Calculated properties

1. CsAg$_2$F$_5$ (I4$_1$md, No. 109), bands: r2scan: constrained RPA (on r2SCAN's bands without spin) repulsion U in the frontier d bands by constrained RPA 3.8 eV, Hund's coupling J in the frontier d bands by constrained RPA 0.57 eV, ratio U/W of the frontier d bands by constrained RPA 2.19, ratio of the cost of moving an electron between two ions to its orbitals' spread by hopping 2.29
2. VMoO$_5$ (P4/n, No. 85), bands: r2scan: constrained RPA (on r2SCAN's bands without spin) repulsion U in the frontier d bands by constrained RPA 2.0 eV, ratio U/W of the frontier d bands by constrained RPA 2.37, ratio of the cost of moving an electron between two ions to its orbitals' spread by hopping 2.31
3. RbVCl$_3$ (P6$_3$/mmc, No. 194): constrained RPA (on PBEsol's bands without spin) repulsion U in the frontier d bands by constrained RPA 4.4 eV, Hund's coupling J in the frontier d bands by constrained RPA 0.40 eV, ratio U/W of the frontier d bands by constrained RPA 1.37, ratio of the cost of moving an electron between two ions to its orbitals' spread by hopping 5.10
4. TlMoCl4 (C2/m): constrained RPA (on PBEsol's bands without spin) repulsion U in the frontier d bands by constrained RPA 2.7 eV, Hund's coupling J in the frontier d bands by constrained RPA 0.27 eV, ratio U/W of the frontier d bands by constrained RPA 1.86, ratio of the cost of moving an electron between two ions to its orbitals' spread by hopping 1.84